Be2Ni2RuTm [Cmmm], (021) facet, no spin / r2SCAN / surface energy: 2.38 J/m²
beta-tridymite SiO2 [P63/mmc], (10-10) surface / r2SCAN (remark: may be polar) / surface energy: 2.64 J/m²; vs experimental value: SiO2 (quartz, P3121): surface energy = 1.03 J/m² (single crystal, (10-10) face, fracture surface energy)
NbW9 [P4/mmm], (110) facet / r2SCAN / surface energy: 3.43 J/m²